DFT-r2SCAN gives Mg2PbSiSb4 (I-4) (+1.6% biaxial strain in the (001) plane, other dimensions held) (remark: without LO-TO splitting) a highest Γ-point phonon frequency of 316 cm^-1. DFT-PBEsol predicts that ScGa2 (Cmcm) (remark: without LO-TO splitting) has a highest Γ-point phonon frequency of 273 cm^-1. PET-OMat-S+D3(BJ) (machine-learned potential) predicts that monoclinic AlGa$_{3}$N$_{2}$P$_{2}$ (Cm, monoclinic) (uniaxial strain ∥ [010]: -0.75%) (remark: without LO-TO splitting) has a highest Γ-point phonon frequency of 562 cm^-1. DFT-PBEsol predicts that tetragonal Bi$_{2}$AlIn (P$\bar{4}$m2, tetragonal) (same cell size and shape as InAlSb$_{2}$) (remark: without LO-TO splitting) has a highest Γ-point phonon frequency of 314 cm^-1. DFT-PBEsol gives rhombohedral YCaPS (R3m, rhombohedral) (remark: without LO-TO splitting) a highest Γ-point phonon frequency of 297 cm^-1. When unstrained C (graphite, P63/mmc) is measured, the highest zone-centre phonon is 1588 cm⁻¹ (E1u infrared-active mode, infrared spectroscopy). rVV10 predicts that graphite (C) (P6$_{3}$/mmc, hexagonal) (uniaxial strain ∥ [1$\bar{1}$00]: +1%) (remark: without LO-TO splitting) has a highest Γ-point phonon frequency of 1554 cm^-1. optPBE-vdW predicts that orthorhombic Ca$_{3}$SiO (Imma, orthorhombic) (remark: without LO-TO splitting) has a highest Γ-point phonon frequency of 380 cm^-1. PET-MAD-S 1.6 (machine-learned potential) predicts that rhombohedral Zr$_{2}$Mg$_{3}$ (R$\bar{3}$m, rhombohedral) (under biaxial strain of +1% in the (0001) plane) (remark: without LO-TO splitting) has a highest Γ-point phonon frequency of 243 cm^-1. DFT-r2SCAN gives cubic Ru$_{2}$ZrSc (Fm$\bar{3}$m, cubic) (remark: without LO-TO splitting) a highest Γ-point phonon frequency of 262 cm^-1. DFT-PBEsol predicts that orthorhombic CdMgSeS (Pmm2, orthorhombic) (under biaxial strain of -1.5% in the (001) plane) (remark: without LO-TO splitting) has a highest Γ-point phonon frequency of 273 cm^-1. DFT (LDA) predicts that monoclinic Ga$_{2}$Cu$_{2}$Se$_{3}$S (C2, monoclinic) (remark: without LO-TO splitting) has a highest Γ-point phonon frequency of 334 cm^-1. DFT-HSE06 gives hexagonal TaSi$_{2}$ (under 10 GPa pressure) (remark: without LO-TO splitting) a highest Γ-point phonon frequency of 443 cm^-1. DFT-PBEsol gives orthorhombic SnSi$_{5}$C$_{6}$ (C222, orthorhombic) (remark: without LO-TO splitting) a highest Γ-point phonon frequency of 836 cm^-1. DFT-r2SCAN predicts that tetragonal Zn$_{2}$CaSrCl$_{8}$ (I$\bar{4}$, tetragonal) (remark: without LO-TO splitting) has a highest Γ-point phonon frequency of 290 cm^-1. PET-OMat-S (machine-learned potential) gives V3IrPt2 (C2/m) (remark: without LO-TO splitting) a highest Γ-point phonon frequency of 245 cm^-1. DFT-r2SCAN predicts that hexagonal CuAuRb$_{2}$Te$_{2}$ (P$\bar{6}$m2, hexagonal) (remark: without LO-TO splitting) has a highest Γ-point phonon frequency of 125 cm^-1.